Simulation summary

SnTe2 (tin telluride) [Pa-3, No. 205] by vdW-DF3-opt2 (remark: doubtful: it includes the strain energy of another functional's geometry) => enthalpy of formation -0.11 eV/atom
Fe9Al2Ga intermetallic [Immm, No. 71] by PET-OMat-S (machine-learned potential) => enthalpy of formation -0.15 eV/atom
RuNi5Cu2 intermetallic [Immm, No. 71] by vdW-DF2 (remark: doubtful: it includes the strain energy of another functional's geometry) => enthalpy of formation 0.15 eV/atom
Ta2NbMoSe8 [P-6m2] by SG4 (remark: doubtful: it includes the strain energy of another functional's geometry) => enthalpy of formation -0.81 eV/atom
Li2PbF6 (lithium lead fluoride) [P-31m, No. 162] by PET-MAD-S 1.6 (machine-learned potential) => enthalpy of formation -2.65 eV/atom
Sc3Ga4AlAs8 [Pm] by HSE06 => enthalpy of formation -0.65 eV/atom
Ge4Sb4S5Te5 [Cm, No. 8] by HSE06 (remark: doubtful: it includes the strain energy of another functional's geometry) => enthalpy of formation -0.04 eV/atom
AlB2N2P [I-4m2] by r2SCAN => enthalpy of formation -0.69 eV/atom
KLi2AsBr6 [R-3, No. 148] by LDA (remark: doubtful: it includes the strain energy of another functional's geometry) => enthalpy of formation -1.41 eV/atom
Ti6In2Se [Fm-3m] by WC (remark: doubtful: it includes the strain energy of another functional's geometry) => enthalpy of formation -0.35 eV/atom
Mg2Co2Ge (magnesium cobalt germanide) [P4/mbm, No. 127] by PBEsol => enthalpy of formation -0.16 eV/atom
HfAuZn4 intermetallic [P6/mmm, No. 191] by HSE06 (remark: doubtful: it includes the strain energy of another functional's geometry) => enthalpy of formation -0.21 eV/atom
V4Ni3 intermetallic [P6/mmm, No. 191] by HSE06 => enthalpy of formation -0.10 eV/atom
CdSn5Te2S4 [C2/m, No. 12] by BEEF-vdW (remark: doubtful: it includes the strain energy of another functional's geometry) => enthalpy of formation -0.38 eV/atom
YNiGe2 (yttrium nickel germanide) [Cmcm, No. 63] by LDA (remark: doubtful: it includes the strain energy of another functional's geometry) => enthalpy of formation -0.73 eV/atom
Zr6CoIn2 intermetallic [P-62m, No. 189] by LDA (remark: doubtful: it includes the strain energy of another functional's geometry) => enthalpy of formation -0.29 eV/atom
Hg2Mg3ZnSSe5 [Cm] by PET-OMAD-S (machine-learned potential) => enthalpy of formation -0.78 eV/atom
LuSc2CuO6 [P-1] by MACE-MPA-0+D3(BJ) (machine-learned potential) => enthalpy of formation -2.99 eV/atom
BaPdNiZn [R3m] by r2SCAN => enthalpy of formation -0.35 eV/atom
TiMoSn intermetallic [I4/mmm, No. 139] by SevenNet-0 (machine-learned potential) => enthalpy of formation -0.25 eV/atom
PdNiZnIn intermetallic [F-43m, No. 216] by MACE-MPA-0 (machine-learned potential) => enthalpy of formation -0.31 eV/atom
Zr2WCr2Mo intermetallic [C2/m, No. 12] by r2SCAN => enthalpy of formation 0.04 eV/atom
Ta7NbN6 (tantalum niobium nitride) [C2/m, No. 12] by PBEsol => enthalpy of formation -1.11 eV/atom
NaAgGaBO4 [I-4, No. 82] by BLYP => enthalpy of formation -1.71 eV/atom